DFT results

Si self-diffusion along the Σ5 (210)[001] symmetric tilt grain boundary in diamond-cubic Si, q = 0 e by DFT-HSE06 (remark: not checked against measurements; not relaxed in its magnetic state) → activation energy difference relative to bulk diffusion, along the easiest direction -0.88 eV
grain boundary diffusion of O in bcc Mo along the Σ3(112)[1-10] symmetric tilt boundary by RPBE (remark: the same calculation in r2SCAN missed its lab check; the path in the bulk is nearly flat, and its top is unsure) → activation energy difference relative to bulk diffusion, along the easiest direction 0.74 eV, Ea,gb(min) − Ea,bulk + ΔE_seg -0.63 eV